Simulation summary

rev-vdW-DF2 run on AlH3(N(CH3)3) adsorbed on Al/Ni-terminated NiAl(110) precovered with 1.8 (Cp) per nm², slab area 1.64 × 10⁻¹⁴ cm² per cell (remark: this method missed its lab check on clean surfaces) finished: chemisorption or physisorption energy (negative if bound) = -1.86 eV
rev-vdW-DF2//r2SCAN+rVV10 run on atomic Cl adsorbed on bare Ge(111), with adatoms and rest atoms (2×2), θ = 0.60 nm⁻² (remark: the same calculation in r2SCAN+rVV10 missed its lab check; the gap nearly closes, so it's sensitive to the cell and method) finished: E_slab+ads − E_slab − E_ads,free = -3.19 eV, adsorption energy relative to ½ Cl2 = -1.78 eV